Computed values

ωB97M-V//r²SCAN+rVV10 predicts that the reaction [C4H7O2]* + Ru(EtCp)2 → EtCp* + [C4H7O2]Ru(EtCp) (Ru(EtCp)2 = bis(ethylcyclopentadienyl)ruthenium) at a full inhibitor layer of butanoic acid (bound by nPrCOOH + OH* → C4H7O2* + H2O; 0.7 per nm²) on model SiOCH: methylated a-SiO2, 2.8 Si-CH3 nm⁻², 1.4 OH nm⁻² (1.45 nm² supercell) (remark: not checked against measurements; one patch of a glass that a learned potential made; the slab may have a lower form) has an energy of the separated products relative to the separated reactants of 3.01 eV.
optB88-vdW//rev-vdW-DF2 predicts that the reaction SiHCl3* → SiHCl2* + Cl* on Mo(321) (remark: not checked against measurements) has a reaction energy with each species adsorbed separately of -3.41 eV.
r²SCAN+rVV10 gives the reaction MoO2Cl2 → MoOCl2* + O* at a full inhibitor layer of ethanol (bound by EtOH → C2H5O* + ½ H2; 5.7 per nm²), less one molecule per cell, on clean Ru(0001) (1.57 nm² supercell) (remark: not checked against measurements; the inhibitors move aside, over an unknown barrier) a reaction energy to the adsorbed products, relative to the separated reactants of -3.05 eV.
ωB97M-V//r²SCAN+rVV10 predicts that the reaction Si-H* + HfI4 → Si-I* + HfHI3 on Si(100)-(2×1), with one H on each dimer atom (1.18 nm² cell) (remark: not checked against measurements) has a reaction energy to the adsorbed products, relative to the separated reactants of -0.11 eV, an energy of the separated products relative to the separated reactants of 0.89 eV and a product desorption energy of 0.99 eV.
r²SCAN+rVV10 predicts that the reaction MoCl5 → MoCl4* + Cl* at a full inhibitor layer of 1,3-diisopropylimidazol-2-ylidene (bound by IiPr → C9H15N2* + ½ H2; 1.3 per nm²) on bare W(110) (1.48 nm² cell) (remark: not checked against measurements; other bonds change too; the inhibitors move aside, over an unknown barrier) has a reaction energy to the adsorbed products, relative to the separated reactants of -6.72 eV.
rev-vdW-DF2 gives the reaction SiCl3* → SiCl2* + Cl* on Rh(111) (remark: not checked against measurements) a reaction energy with each species adsorbed separately of -0.71 eV.
optB88-vdW//rev-vdW-DF2 predicts that the B-transfer step from adsorbed BNB to the Ir(211) surface, BNB* → BN* + B* (remark: not checked against measurements) has a reaction energy with each species adsorbed separately of -0.49 eV.